Calculated properties

Task: estimate the HSE06 (partly with r²SCAN force constants) + T-matrix and Boltzmann transport result for a substitutional lanthanum impurity at the zinc site (La_{Zn}) in wurtzite ZnO (q = +1, defect density 1×10²⁰ cm⁻³, without phonon-carrier scattering) (remark: the same calculation in r2SCAN missed its lab check on dopants that give free carriers; the defect's scattering is probably a little low; the longest shear waves are probably too slow).
Answer: mean phonon-defect scattering rate (0.5 THz) 0.20 ns⁻¹ and mean phonon-defect scattering rate (1 THz) 4.4 ns⁻¹